DFT results

Within transition-state theory on r2SCAN+rVV10, the reaction [C5H7O2]* + Hf(MeCp)2Me2 → Me* + [C5H7O2]Hf(MeCp)2Me* (Hf(MeCp)2Me2 = dimethylbis(methylcyclopentadienyl)hafnium) at a full inhibitor layer of acetylacetone (enol) (bound by Hacac → C5H7O2* + ½ H2; 2.7 per nm²) on bare W(110) (1.48 nm² cell, gas at 10 Pa) (remark: not checked against measurements; a higher saddle may lie on the way; an unconfirmed saddle; the product can fall back, so it assumes a further step that takes 1 s; with estimated vibrations) is found to have a log10(net TOF / s⁻¹) at 150 °C, without competing reactions of -22.6, a log10(net TOF / s⁻¹) at 250 °C, without competing reactions of -19.0 and a log10(net TOF / s⁻¹) at 350 °C, without competing reactions of -17.4.

The reaction N-H* + MoCl5 → N-MoCl4* + HCl on NH2/H-terminated Si(100)-(2×1) (one of each per dimer, all NH2 on the same side of the dimer row) (1.18 nm² supercell, gas pressure 10 Pa) was studied in transition-state theory on rev-vdW-DF2//r2SCAN+rVV10 (remark: this method missed its lab check on sticking probabilities; a higher saddle may lie on the way; includes a rearrangement of the surface; other bonds change too; the adsorbed by-product has given its proton to another atom; the adsorbed molecule has a nearly broken bond; the saddle covers only part of the step; the saddle may be that of another motion), where its log10(net TOF / s⁻¹) at 150 °C, without competing reactions equals 4.1, its log10(net TOF / s⁻¹) at 250 °C, without competing reactions equals 4.1, its log10(net TOF / s⁻¹) at 350 °C, without competing reactions equals 4.1 and its log10(net TOF / s⁻¹) at 450 °C, without competing reactions equals 4.1.

The reaction O-H* + SiH(NMe2)3 → O-SiH(NMe2)2* + HNMe2 (SiH(NMe2)3 = tris(dimethylamino)silane) at a full inhibitor layer of (dimethylamino)trimethylsilane (bound by SiMe3(NMe2) + H* → SiC3H9* + C2H7N; 0.7 per nm²) on SiOCH, modeled as methylated amorphous SiO2 with 2.8 Si-CH3 and 1.4 OH per nm² (1.45 nm² supercell, gas pressure 10 Pa) was studied in transition-state theory on optB88-vdW//r2SCAN+rVV10 (remark: not checked against measurements; one patch of a glass that a learned potential made; the slab may have a lower form; with estimated vibrations), where its log10(net TOF / s⁻¹) at 150 °C, without competing reactions equals -17.1, its log10(net TOF / s⁻¹) at 250 °C, without competing reactions equals -14.5 and its log10(net TOF / s⁻¹) at 350 °C, without competing reactions equals -12.6.

Within transition-state theory on rev-vdW-DF2//r2SCAN+rVV10, the reaction O-H* + Hf(NEtMe)4 → O-Hf(NEtMe)3* + HNEtMe (Hf(NEtMe)4 = tetrakis(ethylmethylamido)hafnium) at a full inhibitor layer of bis(dimethylamino)dimethylsilane (bound by SiMe2(NMe2)2 + H* → SiC4H12N* + C2H7N; 1.7 per nm²) on amorphous HfO2 with 6.7 OH per nm² (1.19 nm² cell, gas at 10 Pa) (remark: not checked against measurements; a surface atom is drawn up, over an unknown barrier; an unconfirmed saddle; one patch of a glass that a learned potential made; with estimated vibrations) is found to have a log10(net TOF / s⁻¹) at 150 °C, without competing reactions of -18.1, a log10(net TOF / s⁻¹) at 250 °C, without competing reactions of -15.7 and a log10(net TOF / s⁻¹) at 350 °C, without competing reactions of -14.1.

The reaction Hf(NMe2)4 → Hf(NMe2)3* + NMe2* (Hf(NMe2)4 = tetrakis(dimethylamido)hafnium) on clean Ir(111) (1.02 nm² supercell, gas pressure 10 Pa) was studied in transition-state theory on rev-vdW-DF2//r2SCAN+rVV10 (remark: this method missed its lab check on sticking probabilities; crowded by its periodic images; the product can fall back, so it assumes a further step that takes 1 s; the saddle may be that of another motion; with estimated vibrations), where its log10(net TOF / s⁻¹) at 150 °C, without competing reactions equals -3.3, its log10(net TOF / s⁻¹) at 250 °C, without competing reactions equals -2.8, its log10(net TOF / s⁻¹) at 350 °C, without competing reactions equals -2.4 and its log10(net TOF / s⁻¹) at 450 °C, without competing reactions equals -2.2.

The reaction C6H11* + H2O → C6H12O + H* at a full inhibitor layer of 3-hexyne (bound by hexyne + H* → C6H11*; 2.7 per nm²) on amorphous WO3 with 4.1 OH per nm² (a model of tungsten's native oxide) (1.46 nm² cell, gas at 10 Pa) was studied in transition-state theory on r2SCAN+rVV10 (remark: this method missed its lab check on layers' densities and losses; an approximate top, which may be no true saddle; one patch of a glass that a learned potential made; the loss may only thin the layer; with estimated vibrations), where its log10(net TOF / s⁻¹) at 150 °C, without competing reactions equals -20.0, its log10(net TOF / s⁻¹) at 250 °C, without competing reactions equals -15.7, its log10(net TOF / s⁻¹) at 350 °C, without competing reactions equals -12.8 and its log10(net TOF / s⁻¹) at 450 °C, without competing reactions equals -10.6.

Within transition-state theory on optB88-vdW//r2SCAN+rVV10, the reaction Hf(NMe2)4 → Hf(NMe2)3* + NMe2* (Hf(NMe2)4 = tetrakis(dimethylamido)hafnium) at a full inhibitor layer of octylphosphonic acid (bound by OctPO3H2 → PC8H18O3* + ½ H2; 5.4 per nm²), less one molecule per cell, on bare Cu(111) (1.48 nm² cell, gas at 10 Pa) (remark: not checked against measurements; a surface atom is drawn up, over an unknown barrier; from a constrained structure, not a true saddle; its electronic state is in doubt; the final products' energy is unknown; the inhibitors move aside, over an unknown barrier; the reference layer relaxed to a lower form; with estimated vibrations) is found to have a log10(net TOF / s⁻¹) at 150 °C, without competing reactions of -53.8, a log10(net TOF / s⁻¹) at 250 °C, without competing reactions of -44.5 and a log10(net TOF / s⁻¹) at 350 °C, without competing reactions of -38.2.

Within transition-state theory on optB88-vdW//r2SCAN+rVV10, the reaction Ru(tmm)(CO)3 → Ru(tmm)(CO)3* (between the inhibitors; Ru(tmm)(CO)3 = tricarbonyl(trimethylenemethane)ruthenium) at a full inhibitor layer of acetone (bound by acetone → C3H5O* + ½ H2; 4.4 per nm²), less one molecule per cell, on clean Ru(0001) (1.57 nm² supercell, gas pressure 10 Pa) (remark: not checked against measurements; a lower path may exist; from a constrained structure, not a true saddle; the inhibitors move aside, over an unknown barrier; the top may be a constrained point on the way into the layer; with estimated vibrations) is found to have a log10(net TOF / s⁻¹) at 150 °C, without competing reactions of 0.9, a log10(net TOF / s⁻¹) at 250 °C, without competing reactions of 0.5 and a log10(net TOF / s⁻¹) at 350 °C, without competing reactions of 0.4.

The reaction MoF6 → MoF5* + F* on OH-terminated hexagonal La2O3(0001) at a coverage of 10.0 OH nm⁻² (1.20 nm² supercell, gas pressure 10 Pa) was studied in transition-state theory on HSE06-D3(BJ)//r2SCAN+rVV10 (remark: r2SCAN+rVV10 missed its lab check on sticking probabilities; includes a surface proton's move; other bonds change too; the product can fall back, so it assumes a further step that takes 1 s; the slab has a lower form; the surface has many forms, and lower ones may exist), where its log10(net TOF / s⁻¹) at 150 °C, without competing reactions equals 0.9, its log10(net TOF / s⁻¹) at 250 °C, without competing reactions equals 1.4, its log10(net TOF / s⁻¹) at 350 °C, without competing reactions equals 1.7 and its log10(net TOF / s⁻¹) at 450 °C, without competing reactions equals 2.0.

The reaction CoCp(CO)2 → Co(C5H5)(CO)* + CO* (CoCp(CO)2 = dicarbonyl(cyclopentadienyl)cobalt) on clean Mo(110) (1.12 nm² supercell, gas pressure 10 Pa) was studied in transition-state theory on r2SCAN+rVV10 (remark: this method missed its lab check on sticking probabilities; a structure isn't fully relaxed; the adsorbed molecule has a nearly broken bond; the product can fall back, so it assumes a further step that takes 1 s), where its log10(net TOF / s⁻¹) at 150 °C, without competing reactions equals 0.6, its log10(net TOF / s⁻¹) at 250 °C, without competing reactions equals 0.6, its log10(net TOF / s⁻¹) at 350 °C, without competing reactions equals 0.7 and its log10(net TOF / s⁻¹) at 450 °C, without competing reactions equals 0.7.

Within transition-state theory on r2SCAN+rVV10, the reaction Ru(chd)(CO)2* + H2 → RuH(CO)2(chd·H)* (and then RuC8H10O2 leaves to the gas) on TiN(111), with a full layer of O in the places of the next N, and H on one O in three, carrying the product of Ru(chd)(CO)3 → Ru(chd)(CO)2* + CO (0.93 nm² supercell, gas pressure 10 Pa) (remark: not checked against measurements; a higher saddle may lie on the way; an unconfirmed saddle; an upper limit; from a constrained structure, not a true saddle) is found to have a log10(net TOF / s⁻¹) at 150 °C, without competing reactions of -2.5, a log10(net TOF / s⁻¹) at 250 °C, without competing reactions of -1.3, a log10(net TOF / s⁻¹) at 350 °C, without competing reactions of -0.4 and a log10(net TOF / s⁻¹) at 450 °C, without competing reactions of 0.2.

The reaction O-H* + Mo(NtBu)2(NMe2)2 → O-Mo(NtBu)2(NMe2)* + HNMe2 (Mo(NtBu)2(NMe2)2 = bis(tert-butylimido)bis(dimethylamido)molybdenum) at a full inhibitor layer of ethanol (bound by EtOH + OH* → C2H5O* + H2O; 5.4 per nm²), less one molecule per cell, on amorphous Al2O3 with 7.2 OH per nm² (1.11 nm² cell, gas at 10 Pa) was studied in transition-state theory on HSE06-D3(BJ)//r2SCAN+rVV10 (remark: not checked against measurements; crowded by its periodic images; from a constrained structure, not a true saddle; one patch of a glass that a learned potential made; the slab has a lower form; the top may be a constrained point on the way into the layer; with estimated vibrations), where its log10(net TOF / s⁻¹) at 150 °C, without competing reactions equals -22.6, its log10(net TOF / s⁻¹) at 250 °C, without competing reactions equals -19.4 and its log10(net TOF / s⁻¹) at 350 °C, without competing reactions equals -17.2.

Within transition-state theory on rev-vdW-DF2//r2SCAN+rVV10, the reaction Ru(EtCp)2 → C14H17Ru* + H* (by C-H scission; Ru(EtCp)2 = bis(ethylcyclopentadienyl)ruthenium) at a full inhibitor layer of acetic acid (bound by AcOH + OH* → C2H3O2* + H2O; 4.1 per nm²) on amorphous MoO3, OH coverage 4.1 nm⁻² (native MoOx model) (1.46 nm² supercell, gas pressure 10 Pa) (remark: not checked against measurements; a structure isn't fully relaxed; its electronic state is in doubt; one patch of a glass that a learned potential made; other bonds change too; the product can fall back, so it assumes a further step that takes 1 s; the reference layer relaxed to a lower form; with estimated vibrations) is found to have a log10(net TOF / s⁻¹) at 150 °C, without competing reactions of -14.6, a log10(net TOF / s⁻¹) at 250 °C, without competing reactions of -14.5 and a log10(net TOF / s⁻¹) at 350 °C, without competing reactions of -14.3.

The reaction RuEt(CO)2* + H2 → RuH(CO)2* + C2H6 on Cu2O(100) with 5.6 bridging OH per nm² (a model of copper's native oxide), carrying the product of O-H* + RuCpEt(CO)2 → O-RuEt(CO)2* + CpH (1.43 nm² supercell, gas pressure 10 Pa) was studied in transition-state theory on optB88-vdW//r2SCAN+rVV10 (remark: not checked against measurements; a higher saddle may lie on the way; its electronic state is in doubt; the path was followed in a higher electronic state; the precursor's own reaction is doubtful), where its log10(net TOF / s⁻¹) at 150 °C, without competing reactions equals -11.3, its log10(net TOF / s⁻¹) at 250 °C, without competing reactions equals -8.7, its log10(net TOF / s⁻¹) at 350 °C, without competing reactions equals -6.8 and its log10(net TOF / s⁻¹) at 450 °C, without competing reactions equals -5.5.

The reaction Ru(EtCp)2 → Ru(EtCp)* + EtCp* (opening one of the surface's Si-N bonds; Ru(EtCp)2 = bis(ethylcyclopentadienyl)ruthenium) on a-Si3N4 surface at coverages of 4.3 nm⁻² for F and 4.3 nm⁻² for NH (1.16 nm² supercell, gas pressure 10 Pa) was studied in transition-state theory on ωB97M-V//r2SCAN+rVV10 (remark: r2SCAN+rVV10 missed its lab check on sticking probabilities; crowded by its periodic images; its edge-sharing tetrahedra may be unusually reactive; one patch of a glass that a learned potential made; the product can fall back, so it assumes a further step that takes 1 s; the slab has a lower form; with estimated vibrations), where its log10(net TOF / s⁻¹) at 150 °C, without competing reactions equals -36.1, its log10(net TOF / s⁻¹) at 250 °C, without competing reactions equals -31.8, its log10(net TOF / s⁻¹) at 350 °C, without competing reactions equals -28.9 and its log10(net TOF / s⁻¹) at 450 °C, without competing reactions equals -26.8.